DFT results

amorphous InGaZnO4, O atom (bonded to 1 In, 1 Ga and 2 Zn; 3.18 Å from the defect) at an O vacancy (charge 0; the missing O was bonded to 1 Ga and 2 Zn; nearest metals Ga at 1.5 Å, Zn at 1.5 Å, Zn at 2.2 Å, Ga at 3.2 Å and Ga at 3.6 Å) by LAK on r2SCAN geometries (remark: such values missed their lab check; a learned potential made the glass) -> ¹⁷O quadrupolar coupling constant C_Q 2.60 MHz